Computed values

DFT (r2SCAN) run on trigonal Zn8S5Se2Te [P3m1, #156], neutral tellurium on the zinc site (Te_{Zn}) (site 5 of 8), 48-atom cell finished: computed energy gap between occupied and unoccupied states = 0.059 eV
r2SCAN+D3(BJ)-ATM run on ZrP2O6F2, neutral phosphorus monovacancy (V_{P}) in a sheet, 33-atom cell finished: computed energy gap between occupied and unoccupied states = 1.030 eV
BEEF-vdW run on monoclinic In2GaSb3 [P21, #4], aluminum substituting for gallium (Al_{Ga}), 1 in 4 (remark: doubtful: the k-points may have missed a band edge, or a crossing of bands) finished: computed energy gap between occupied and unoccupied states = 0.057 eV
hybrid DFT (HSE06) run on scheelite-type scandium vanadate [I41/a, #88], nickel substituting for vanadium (Ni_{V}), 1 in 4 finished: computed energy gap between occupied and unoccupied states = 1.232 eV, net magnetic moment of the simulation cell (spin only) = 3 Bohr magnetons, maximum local spin moment = 1.358 Bohr magnetons
DFT (r2SCAN) run on 6H-perovskite Ba3LaRu2O9, neutral ruthenium self-interstitial (Ru_{i}), 30-atom cell finished: computed energy gap between occupied and unoccupied states = 0.000 eV
DD-RSH-CAM run on orthorhombic Rb2LiVO4 [Cmc21, #36], neutral oxygen monovacancy (v_{O}) (site 3 of 3), 32-atom cell finished: computed energy gap between occupied and unoccupied states = 5.047 eV
vdW-DF2 run on monoclinic Cu2InGaSe2Te2 [C2, #5], arsenic substituting for tellurium (As_{Te}), 25% As finished: computed energy gap between occupied and unoccupied states = 0.000 eV
r2SCAN+D3(BJ)-ATM run on CdHg5Te6 [P1], Au substituting for Hg (site 3 of 5), 1 in 10 finished: computed energy gap between occupied and unoccupied states = 0.000 eV
rev-vdW-DF2 run on 2H-MoS2 [P63/mmc], Hf substituting for Mo, 25% Hf finished: computed energy gap between occupied and unoccupied states = 0.000 eV
hybrid DFT (HSE06) run on ZrRu2Sn [P4/mmm], neutral O interstitial, 32-atom cell finished: computed energy gap between occupied and unoccupied states = 0.061 eV
DFT-PBEsol run on tetragonal Ga4SnSb2Se [I-42m, #121], sulfur substituting for antimony (S_{Sb}), 1 in 8 finished: computed energy gap between occupied and unoccupied states = 0.000 eV
hybrid DFT (HSE06) run on orthorhombic ordered GaAs0.625Sb0.375 [Pmm2, #25], neutral antimony monovacancy (V_{Sb}) (site 1 of 2), 32-atom cell finished: computed energy gap between occupied and unoccupied states = 0.000 eV
DFT-PBEsol run on monoclinic zinc diarsenide [P21/c, #14], cadmium substituting for zinc (Cd_{Zn}) (site 1 of 2), 1 in 16 finished: computed energy gap between occupied and unoccupied states = 0.175 eV
DFT-PBEsol run on orthorhombic InGaBP3 [Imm2, #44], neutral indium self-interstitial (In_{i}), 30-atom cell finished: computed energy gap between occupied and unoccupied states = 0.000 eV
DFT-PBEsol run on KICl2 [R-3m], neutral I interstitial, 28-atom cell finished: computed energy gap between occupied and unoccupied states = 0.406 eV
HLE17 run on monoclinic In5Al3P7Sb [Pm, #6], neutral indium on the phosphorus site (In_{P}) (site 7 of 7), 32-atom cell finished: computed energy gap between occupied and unoccupied states = 0.000 eV